formula & case & method & result \\
\hline
gaseous Bi(NMe2)2 & name: bis(dimethylamido)bismuth & ωB97X-D3(BJ) & distance from central Bi to ligand N 2.112 angstrom; bond angle ∠(N–Bi–N) 91 ° \\
gaseous Bi(NHtBu)3 & - & PBE0-D3(BJ) & Bi-N bond distance, center to ligand 2.138 angstrom; q$_{IAO}$ of the central Bi 1.06 e; Q$_{Bader}$ of the central Bi 1.42 e \\